Simulation summary

With PBE, we obtain for Co3Ga2RhV2 (space group P42/mcm, #132) a density of 8.64 g/cm³, an energy above the convex hull of competing phases of 28 meV per atom, a cohesive energy of 4.94 eV atom⁻¹ and a density of states at the Fermi energy of 0.48 per eV per atom.